At the PBEsol level, palladium diffusion along the coincidence-site-lattice interface between copper (111) and nitrogen-terminated TiN(111) (matched at 4:3 surface cells, rotated by 30°, TiN strained by -2.4% and -2.4%) (remark: the same calculation in r2SCAN missed its lab check; an idealized interface) shows a migration barrier of the pair of substitutional Pd and a vacancy on Cu sites (along [-101]) of 1.28 eV and a migration barrier of the pair of substitutional Pd and a vacancy on Cu sites (along [1-21]) of 1.28 eV.

According to DD-RSH-CAM, the point defect Fe_Ga in cubic ordered Ga0.25Al0.75P (space group P-43m) (an ordered alloy) (remark: this method missed its lab check on levels) has a zero phonon line (electron capture at charge 0) of 1.30 eV, a relaxation energy (electron capture at charge 0) of 0.16 eV, a mean phonon energy (electron capture at charge 0) of 48 meV, a lower bound on the Huang Rhys factor (electron capture at charge 0) of 3.3, a classical barrier to nonradiative capture (electron capture at charge 0) of 1.99 eV and an emission peak if radiative (electron capture at charge 0) of 1.13 eV.

At the r2SCAN level, an O atom (bonded to 1 In and 2 Ga; 3.09 Å from the defect) at an O vacancy with one H 2.9 Å away (charge -1; as H on metal; the missing O was bonded to 4 Ga; the metals nearest to the vacant site are Ga at 1.4 Å, Ga at 1.5 Å, Ga at 2.4 Å, Ga at 3.5 Å and Ga at 3.8 Å) in amorphous In-Ga-O with In:Ga = 1:5 (remark: not checked against measurements; a learned potential made the glass; metals trap two of the electrons, and in HSE06 such forms are almost never as stable as charge +1; without the cell's charged background, about 0.2 eV higher per unit of positive charge; with the core hole its sign may differ) shows an initial-state O 1s binding-energy shift (relative to its element's mean in the defect-free film) of 0.07 eV and an initial-state O 1s binding-energy shift (relative to the same atom without the defect) of -0.22 eV.

According to DD-PBE0 on HSE06 geometries, B on Al's site next to interstitial H in wurtzite AlN (space group P63mc) (charge 0, spin 1/2, about Cs symmetry, nucleus: Al with 4 N at 1.87 to 1.90 Å, 4.78 Å from the atom with the most spin, mean of 2 alike) (remark: this charge is never the stable one; the isotropic part lacks core polarization) has an isotropic ²⁷Al hyperfine coupling a of 14.2 MHz and an axial ²⁷Al hyperfine coupling b (A∥ = a + 2b) of 0.81 MHz.

According to r2SCAN+rVV10, a gain peak (mostly the O-H stretch of hydrogen-bonded OH bonded to two Zr) in the infrared difference spectrum (after less before, reacting groups only, field normal to the surface, 20 cm-1 line width) of the step O-H* + HfCl4 → O-HfCl3* + HCl on hydroxylated (-111)-oriented monoclinic ZrO2 surface with 4.5 × 10¹⁴ bridging OH/cm² (1.3 nm² cell) (remark: not checked against measurements; the product may have lower forms) has an infrared intensity gained (per cell, as that of one line of the same height) of 46 km/mol.

According to RPBE, Ge-segregated Ru(0001)/3C-SiC(111) coincidence interface, Si-terminated (one solute atom per 0.76 nm², matched at 4:3 surface cells, rotated by 30°, SiC strained by 1.4% and 1.4%) (remark: not checked against measurements; an idealized interface, with no sites tried inside the SiC) has a segregation energy from a substitutional site in bulk Ru (negative if bound) (most stable site) of -0.64 eV.

At the r2SCAN+rVV10 level, the etch step (*C)SiH3 + *Si-H → *C-*Si + SiH4(g), where the two that stay were already bonded before the step (SiH4 leaving, with a neighbour's H; once the site has reacted with 2 H2) on 4H-SiC(0001) surface with each topmost Si atom terminated by one H atom (0.98 nm² cell) (remark: on the hexagonally stacked one of this polytype's two terraces) shows a Si-H distance at the transition state (a bond that the reaction forms) of 1.67 Å, a Si-H distance at the transition state (a bond that the reaction breaks) of 1.65 Å, a Si-C distance at the transition state (a bond that the reaction breaks) of 2.78 Å and a lower bound on the transition state's imaginary frequency of 229 cm-1.

According to LAK on r2SCAN geometries, an O atom (bonded to 2 In and 2 Zn; 3.55 Å from the defect) at interstitial H (charge +1; as a hydroxyl; nearest metals Ga at 2.4 Å, Zn at 2.5 Å, In at 2.6 Å, In at 3.1 Å and Zn at 3.1 Å) in a-InGaZnO4 (cooling rate 3 K/ps) (remark: such values missed their lab check; a learned potential made the glass) has a quadrupole coupling C_Q of ¹⁷O of 3.77 MHz.

According to HSE06-D3(BJ)//r2SCAN+rVV10, the ligand transfer O* + POCl3 → O-POCl2* + Cl*, which hands Cl to a top Mg atom (originally bonded to 5 O) on unpassivated MgO(100) surface (1.41 nm² cell) (remark: not checked against measurements; a surface atom is also pulled from its site) has an adsorption energy before reaction (negative if bound) of -1.65 eV.

According to G0W0@ωB97X-D3(BJ)//ωB97X-D3(BJ), gaseous Sb(NMe2)2 (name: bis(dimethylamido)antimony) (remark: not checked against measurements) has a binding energy of occupied level 7 (counted from the highest, with levels of like energy grouped) of 10.7 eV, a binding energy of occupied level 8 (counted from the highest, with levels of like energy grouped) of 11.6 eV, a binding energy of occupied level 9 (counted from the highest, with levels of like energy grouped) of 13.0 eV, a binding energy of occupied level 10 (counted from the highest, with levels of like energy grouped) of 13.7 eV, a binding energy of occupied level 11 (counted from the highest, with levels of like energy grouped) of 14.1 eV and a binding energy of occupied level 12 (counted from the highest, with levels of like energy grouped) of 14.8 eV.

According to rev-vdW-DF2, Al(iPr-amd)I2 adsorbed on Al/Cu-terminated θ-CuAl2(101) (iPr-amd: N,N'-diisopropylacetamidinate) (remark: some starts fell apart, so it may be short-lived) has a zero-point energy change on adsorption of 0.03 eV, a net Bader charge on the adsorbate of -0.43 e, a work function change on adsorption (one adsorbate per 1.88 nm²) of -0.44 eV and a highest harmonic wavenumber of the adsorbate of 3118 cm-1.

According to PBEsol on r2SCAN geometries, the point defect Au_Ti in orthorhombic titanium disilicide (space group Cmcm) (remark: not checked against measurements) has a solution energy (against bulk Au and bulk Ti) of 4.42 eV.

At the ωB97X-D3(BJ) level, gaseous PH2SiF3 shows a dipole moment of 1.86 D.

According to r2SCAN+rVV10, the reaction Si-H + NH3 → Si-NH2 + H2 of one molecule with one Si-H bond in H12Si108 model of a-Si:H with 10% H (at one 1.5 Å bond picked as typical, with the attacked Si bonded to H at 1.50, Si at 2.35, Si at 2.36 and Si at 2.36 Å, and the leaving H to 1 Si) (remark: this method missed its lab check on reaction energies; a learned potential made the glass; some cells of the glass have a lower form) has a reaction energy (from the free gas and the empty glass, with the by-product removed to the gas, negative if favourable) of 0.01 eV.

At the HSE06 on r2SCAN geometries level, an added Ta atom in a-SiN:H (H content 20 at.%) (charge +4, Fermi level at mid-gap, mean over cells' lowest sites) (remark: not checked against measurements; the glass is a bond-switching model; the guest binds to a flaw of the glass in some cells) shows a solution energy (against a free Ta atom) of -1.79 eV.

At the r2SCAN level, the (C_O–Zn_Al) defect complex in sapphire (alumina) (in its lowest form at each charge) (remark: not checked against measurements) shows a relaxation volume (charge +1, Fermi level at the valence band top) of 9.0 Å³, a relaxation volume (charge +1, Fermi level at the conduction band bottom) of 16.9 Å³, a slope of the formation energy with tensile biaxial strain in the (001) plane (charge +1, Fermi level at the valence band top) of -228 meV/%, a slope of the formation energy with tensile strain under uniaxial stress along [100] (charge +1, Fermi level at the valence band top, minimum over orientations) of -194 meV/% and a slope of the formation energy with tensile strain under uniaxial stress along [100] (charge +1, Fermi level at the valence band top, maximum over orientations) of -2 meV/%.

According to r2SCAN ΔSCF on HSE06 geometries, a Zn atom (bonded to 4 O at 1.84 to 2.13 Å; 5.4 Å from the defect's centre; 1.7 Å into the amorphous InGaZnO4 from the interface) at an O vacancy with added H (charge +3; 0.3 Å into the amorphous InGaZnO4 from the interface) in a stack of amorphous SiO2 on amorphous InGaZnO4 (model 2) (remark: atoms' shifts narrowly missed their lab check; one small model of the interface; includes a wider rearrangement of the stack; atoms move off their sites; the passivant doesn't stay bonded at the defect) has a core-level Zn 2p binding-energy shift (relative to the same atom without the defect) of 0.78 eV.

At the HSE06 level, the (H_i–O_i) defect complex in β-gallium oxide (space group C2/m) (net spin 1 μB at charge +2 and 0 μB at charge +1) (remark: the pair isn't bound at some charges) shows a mass-weighted displacement ΔQ between the charge states (+2/+1) of 3.17 amu^½ Å and a largest displacement of an atom between the charge states (+2/+1) of 0.30 Å.

According to G₀W₀@r2SCAN + r2SCAN+rVV10 relaxation energies, the point defect C_Bi in monoclinic BiSbTe3 (space group P2/m) (an ordered alloy) (remark: an unsure finite-size correction; spin-orbit coupling matters here, and is left out; a charge may not be stable; not converged with the cell's size; not checked against measurements) has a transition level above valence band (+1/0) of 0.29 eV and a transition level above valence band (0/-1) of 0.37 eV.

At the r2SCAN level, In impurity at the (11-21) symmetric tilt boundary with [1-100] tilt axis in hexagonal close-packed Ru (substituting for Ru 3.2 Å from the boundary plane, one solute atom per 0.84 nm²) (remark: this method missed its lab check) shows a segregation energy from a substitutional site in bulk Ru (negative if bound) of -0.09 eV.

According to LAK on r2SCAN geometries, an O atom (bonded to 2 In and 1 Ga; to 1 In and 2 Ga without the defect; 2.55 Å from the defect) at interstitial H (charge +1; as a hydroxyl; nearest metals Ga at 2.5 Å, In at 2.5 Å, Ga at 2.7 Å, In at 2.7 Å and Ga at 3.0 Å) in amorphous In-Ga-O with In:Ga = 3:1 (remark: such values missed their lab check; a learned potential made the glass; includes a lasting rearrangement of the glass) has a quadrupole coupling C_Q of ¹⁷O of 5.08 MHz.

At the LDA on r2SCAN+rVV10 geometries level, a free-standing (010) slab of polar orthorhombic (Pca21) ZrO2 with 6 cation layers (polar axis c, 2×1 cell, bare, doped with 2 Gd for Zr and 1 O vacancy per 54 Å² cell, dopants in the second cation layer) (remark: the same calculation in r2SCAN+rVV10 missed its lab check; the doped film is only metastable; the doped film is only metastable with the dopants in the middle; includes a rearrangement of a face with the dopants in the middle) shows a segregation energy from the film's middle (negative if favorable) of 0.233 eV per Gd.

According to binary-encounter-Bethe (BEB) theory on G0W0 levels//ωB97X-D3(BJ), gaseous CClBr3 (name: tribromochloromethane) (remark: not checked against measurements) has a total electron-impact ionization cross section at 100 eV of 16.7 Å², a total electron-impact ionization cross section at 200 eV of 12.6 Å², a total electron-impact ionization cross section at 500 eV of 7.08 Å² and a total electron-impact ionization cross section at 1000 eV of 4.22 Å².

At the r2SCAN on r2SCAN+rVV10 geometries level, a surface Mo atom (bonded to H and 10 Mo, and to Al of the adsorbate; level with the adsorbate-free surface's top heavy atom) beside the adsorbed product of the step AlHMe2 → AlMe2* + H* on clean (110) surface of molybdenum (coverage 0.89 per nm²) (remark: the product may have lower forms) shows a Bader charge of Mo (ground state) of -0.06 e and a Bader charge of Mo (with the core hole, counting its charge) of -0.52 e.